DFT results

Task: estimate the r²SCAN result for Rb₂EuP₂O₇ (C2/c, #15).
Answer: net magnetization 0.6 μB per atom